Calculated properties

We ran DFT-r2SCAN on cleavage through a sheet of interstitial H in the (10-10) plane of GaN (P63mc) (wurtzite structure, 12.09 H per nm² or 2 per primitive cell of the plane, neutral cell, cut between atomic planes 1.84 Å apart, with Ga and N outermost on both sides) (remark: the guests' form in the crystal is probably only metastable) and found that its rigid decohesion energy at an opening of 0.25 Å is 0.093 J/m^2, its rigid decohesion energy at an opening of 0.45 Å is 0.252 J/m^2, its rigid decohesion energy at an opening of 0.65 Å is 0.448 J/m^2, its rigid decohesion energy at an opening of 0.85 Å is 0.659 J/m^2, its rigid decohesion energy at an opening of 0.9 Å is 0.714 J/m^2 and its rigid decohesion energy at an opening of 1.4 Å is 1.168 J/m^2.

When cleavage through a sheet of In on Mo sites in the (100) plane of Mo (Im-3m) (2.52 In per nm² or 1 per 4 primitive cells of the plane, neutral cell, cut between atomic planes 1.58 Å apart) is calculated with DFT-r2SCAN (remark: r2SCAN probably overstates the clean faces' magnetism), the unrelaxed cleavage energy at full separation is 6.437 J/m^2.